Task: estimate the r2SCAN result for orthorhombic FePdP (space group No. 62).
Answer: mean atomic volume 13 A^3/atom

Q: What does r2SCAN give for orthorhombic Ra₅PdTl₂ (space group No. 69)?
A: The magnetic moment is 0.1 μB/atom.